DFT results

InSiS$_{3}$, 2D form by DFT-PBEsol → hole effective mass (harmonic mean over directions) 4.106 m₀
GeBi$_{2}$S$_{4}$ (No. 166) by HLE17 (remark: doubtful) → hole effective mass (harmonic mean over directions) 0.606 m₀
GaAgMgCaSe$_{4}$ (No. 82) by hybrid DFT (HSE06) → hole effective mass (harmonic mean over directions) 1.927 m₀, VRH shear modulus G 11.59 GPa, polycrystalline Young's modulus (Hill) 32.03 GPa, Mg$_{2}$AgGaSe$_{4}$–Ca$_{2}$AgGaSe$_{4}$ mixing energy (I$\bar{4}$2m endmembers as reference) -1.745 meV atom⁻¹, Poisson's ratio from the Hill-averaged bulk and shear moduli 0.382, v$_{L}$ (polycrystal) 3.824 km s⁻¹
Ge$_{2}$Sn$_{2}$Se$_{3}$Te (No. 38) by hybrid DFT (HSE06) → hole effective mass (harmonic mean over directions) 0.147 m₀